Computed values

1. orthorhombic Nb12RhAu3 (Pmmm): r2SCAN real part of the dielectric function at 633 nm -7.0, imaginary part of the dielectric function at 633 nm 33
2. orthorhombic Mg2RuB6 (Pbam): r2SCAN real part of the dielectric function at 633 nm 7.5, imaginary part of the dielectric function at 633 nm 11
3. CrRuPt2 (P4/mmm): r2SCAN real part of the dielectric function at 633 nm -2.3, imaginary part of the dielectric function at 633 nm 32
4. tetragonal CaAg3Zn (I4mm): r2SCAN real part of the dielectric function at 633 nm -16, imaginary part of the dielectric function at 633 nm 9.2
5. orthorhombic Sc4TeSe2 (Cmcm): r2SCAN real part of the dielectric function at 633 nm -3.8, imaginary part of the dielectric function at 633 nm 13
6. CaAu5Zn2 (Immm): r2SCAN real part of the dielectric function at 633 nm -16, imaginary part of the dielectric function at 633 nm 14
7. NbMnCoPt (Pmmm): r2SCAN real part of the dielectric function at 633 nm 12, imaginary part of the dielectric function at 633 nm 40
8. tetragonal Sc2Ni4AlSi3 (P-4m2): r2SCAN real part of the dielectric function at 633 nm -0.43, imaginary part of the dielectric function at 633 nm 11
9. BaNiGa6 (P4/mmm): r2SCAN real part of the dielectric function at 633 nm -0.64, imaginary part of the dielectric function at 633 nm 19
10. hexagonal YAuSi (P-6m2): r2SCAN real part of the dielectric function at 633 nm -6.7, imaginary part of the dielectric function at 633 nm 12
11. rhombohedral La2GeS (R-3m): r2SCAN+rVV10 real part of the dielectric function at 633 nm 3.8, imaginary part of the dielectric function at 633 nm 8.1
12. tetragonal TaZnGa2 (P4/mmm): r2SCAN real part of the dielectric function at 633 nm -4.6, imaginary part of the dielectric function at 633 nm 13
13. tetragonal BaV2P2 (I4/mmm): r2SCAN real part of the dielectric function at 633 nm 2.9, imaginary part of the dielectric function at 633 nm 11
14. LaY2SnN (P4/mmm): r2SCAN real part of the dielectric function at 633 nm 3.0, imaginary part of the dielectric function at 633 nm 6.7
15. Sr2RhPt3Sn4 (P-4m2): r2SCAN real part of the dielectric function at 633 nm -9.5, imaginary part of the dielectric function at 633 nm 13
16. LaY2Mg3Ir3 (Amm2): r2SCAN real part of the dielectric function at 633 nm -1.2, imaginary part of the dielectric function at 633 nm 21